Simulation summary

| formula | symmetry | system | functional | remark | result |
|---|---|---|---|---|---|
| trigonal TaNb₂CN₂ | P3m1 | W_Nb defect (next to 6 N), site fraction 1/8 | r2SCAN meta-GGA | - | substitution energy E_sub 1.20 eV |
| orthorhombic intermetallic TiWTa₄Al₁₈ | Cmmm | V_Al⁰ defect (next to 8 Al and 4 Ta), 48 atoms per supercell, pure elements as reference | GGA-PBEsol | - | ΔEf 2.44 eV |
| rhombohedral indium gallium nitride In₃GaN₄ | R3m | - | PBE0 | - | theoretical minimum vertical band gap 1.437 eV |
| LiAg3I4 | P-43m | Pd substituting for Li, 1 in 4 | GGA-PBE | - | largest atomic spin magnetic moment 0.465 μB |
| pyrite-type iridium oxide | - | - | revTPSS | - | DOS within ~0.4 eV of EF 0.618 states/eV per atom |
| rhombohedral Mg₂SnSiO₆ | R3 | - | GW (G0W0@PBE) | - | theoretical bandgap energy 5.47 eV |
| rhombohedral SiSn | R3m | - | PBE+D3(BJ) | doubtful | DOS within ~0.4 eV of EF 0.109 states/eV per atom |
| hexagonal RbBa₂PCl₂(112̄0) surface | P6̄m2 | 8.9 Å slab | GGA-PBEsol | - | ionization potential 2.77 eV |